Calculations on hafnium monosilicide (Pnma) (Si excess of 0.2 at.%) with RPBE + dilute-defect thermodynamics (remark: the same calculation in r2SCAN missed its lab check on diffusion in compounds) yield an apparent activation energy of b-axis diffusion at 300 °C, Hf vacancy mechanism, formation plus migration of 3.73 eV, an apparent activation energy of b-axis diffusion at 300 °C, Si vacancy mechanism, formation plus migration of 4.28 eV, a total effective activation energy Qb for diffusion parallel to the b axis by the Hf antisite/vacancy defect pair at 300 °C, sum of formation and migration terms of 11.73 eV, a total effective activation energy along b for diffusion by vacancy pairs (divacancies) at 300 °C, formation plus migration of 5.14 eV and an effective activation energy for diffusion via Si interstitials along the b axis at 300 °C (formation + migration) of 4.53 eV.